Simulation summary

[HSE] interstitial hydrogen near the interface between Si2N2O and Si(001), host a-Si2N2O, depth from interface 1: 0.8 Å, bonded neighbors: 1 Si at q = +1, 1 Si at q = -1 (remark: one site in one model; this method missed its lab check): isotropic 29Si hyperfine parameter at the most spin-polarized atom in charge state 0 = -315.4 MHz